Calculated properties

BaTiO₃ (space group P4mm), tetragonal perovskite, (011)[100] shear, other stresses relaxed by r²SCAN (remark: in r2SCAN the structure is unstable, or nearly so, even before it's strained) => E_strain at shear strain γ = 14% 75.9 meV atom⁻¹, E_strain at shear strain γ = 15.8% 95.8 meV atom⁻¹, E_strain at shear strain γ = 17.5% 116.2 meV atom⁻¹, E_strain at shear strain γ = 21% 156.0 meV atom⁻¹
the aqueous cleavage of the Ge-Ge bond of GeH2(GeH3)-GeH3 (a cluster model of germanium) by OH⁻, no further explicit waters, etchant at 1 mol/L, associative path by ωB97M-V/C-PCM//B3LYP-D4 (remark: this method missed its lab check; with so few waters the separated reactants lie too high, so the etchant seems too reactive) => product-complex free energy at 25 °C, referenced to the free reactants 18.7 kJ/mol
F diffusion in bulk hcp Ru by PBEsol (remark: the same calculation in r2SCAN missed its lab check) => interstitial F migration barrier 0.45 eV
third intermediate (INT3) in the aqueous hydrolysis of the Si-O bond of Si(OH)₂F-OSiH₃, a cluster model of SiO₂, 4 further explicit waters, in pure water, associative path; at this point: adduct by ωB97M-V/SMD//B3LYP-D4 => WBI(Si–O_leaving) 0.40, intrinsic atomic orbital partial charge on the central silicon atom 1.92 e, IAO atomic charge on the departing O atom -0.88 e
thermal ALD of Ni on Ni(111) using Ni(Me-amd)2 followed by CH₃CH₂I and then H₂, doses: 10 Pa for 2 s then 100 Pa for 10 s then 100 Pa for 10 s, with 5 s purges, Me-amd: N,N'-dimethylacetamidinate by a mean-field microkinetic model on optB88-vdW//rev-vdW-DF2 (worse than guessing on published processes) (remark: this model missed its lab check; the model has no sink for the precursor's carbon, so any that stays limits growth; no sign that the precursor is stable) => highest temperature of the ALD window, scanned from 50 to 400 °C 400 °C
amorphous Al2O3 between TaN(001) electrodes with 4.8 more O per nm², Ta atom (bonded to 5 N at 2.22 to 2.28 Å; 1.8 Å from the defect's centre; 4.4 Å into the electrode from the electrode's outer plane) at an N vacancy (4.4 Å into the electrode from the electrode's outer plane) in a stack by LAK ΔSCF on r²SCAN geometries (remark: atoms' shifts narrowly missed their lab check; one small model of the interface; the stack has a lower, rebuilt form) => Fermi-referenced Ta 4f binding energy of the solid minus the vacuum-referenced value for TaF₅ gas -11.99 eV, Ta 4f BE shift vs. the mean BE inside the defect-free electrode -0.35 eV
wurtzite AlN, hafnium–sulfur complex (Hf(Al)–S(N)), charge 0, spin 1, about C3v symmetry, nucleus: Hf with 4 N at 2.10 to 2.45 Å and 1 S at 2.40 Å, part of the defect and with the most spin by DD-PBE0 on HSE06 geometries => local spin population from Voronoi analysis 0.901 electrons
amorphous TiO₂ network, reaction Ti-O + CH3OH → Ti-OCH3 + H-O of one molecule with one Ti-O bond, averaged over 3 representative bonds by r²SCAN+rVV10 (remark: this method missed its lab check on reaction energies; a learned potential made the glass; the search is unsure in glasses with a metal; at some sites the attacked bond doesn't fully break) => reaction energy relative to the gas-phase molecule and the pristine glass (negative = exothermic) 2.56 eV